Calculated properties

formula  symmetry  case  functional  remark  result
m-ZrO<sub>2</sub>  -  C replacing O, at the O site with 4 Zr neighbors (average distance 2.21 Å), spin moment 0 μB in the 0 charge state and 1 μB in the -1 charge state, with the 0 charge state in a metastable structure  HISS  one charge is never the lowest (negative U); a lower electronic state was found; such values missed their lab check  vertical optical ionization energy, electron to the conduction band, initial charge state -1 4.84 eV
HfO2  Pca21  Si on Hf's site, net spin 0 μB at charge 0 and 1 μB at charge -1, in a metastable form at charge 0  DFT (r2SCAN)  such energies were too low in their lab check  vertical optical ionization energy, electron to the conduction band, initial charge state -1 2.83 eV; vertical PL energy, valence band hole captured by the defect at q = -1 2.11 eV